Calculated properties

We ran DFT (r2SCAN) on a neutral Ag vacancy in GaAgScLa in F-43m (32 atoms/cell) and found that its mean radial shift ⟨Δr⟩ of the defect's first neighbours (negative if inward) is -0.043 Å and its maximum host-atom displacement Δr_max is 0.178 Å.

We ran r²SCAN+D3(BJ) on a neutral Se-on-Mo antisite in MoVS2Se2 in P-6m2 (24-atom cell) and found that its mean radial shift ⟨Δr⟩ of the defect's first neighbours (negative if inward) is 0.126 Å and its maximum host-atom displacement Δr_max is 0.179 Å.

When a neutral Te vacancy (site 2 of 2) in ZnHgTe2 in C222 (24 atoms/cell) is calculated with DFT (r2SCAN), the mean radial shift ⟨Δr⟩ of the defect's first neighbours (negative if inward) is -0.058 Å and the maximum host-atom displacement Δr_max is 0.850 Å.

We ran DFT (r2SCAN) on a neutral Mg vacancy in Mg2CaBa3 in P4/mmm (24 atoms/cell) and found that its mean radial shift ⟨Δr⟩ of the defect's first neighbours (negative if inward) is 0.010 Å and its maximum host-atom displacement Δr_max is 0.082 Å.